| Formula | Case | Functional | Remark | Initial-state In 1s binding energy relative to the average for indium in the defect-free film [eV] | Initial-state ΔBE(In 1s) vs. the same atom without the defect [eV] |
|---|---|---|---|---|---|
| amorphous InGaZnO4 (cooled at 270 K/ps) | In atom (with a share of the trapped electrons; neighbours O at 2.19, 2.21, 2.31 and 2.31 Å; nearest metal In at 2.83 Å; 3.45 Å from the defect) at interstitial H (charge -1; as a hydroxyl; nearest metals Ga at 2.5 Å, In at 2.7 Å, Zn at 3.0 Å, In at 3.4 Å and In at 3.5 Å) | r2SCAN meta-GGA | not checked against measurements; a learned potential made the glass; it may ionize in a larger cell; metals trap two of the electrons, and in HSE06 such forms are almost never as stable as charge +1; without the cell's charged background, about 0.2 eV higher per unit of positive charge; with the core hole its sign may differ | -0.06 | -0.38 |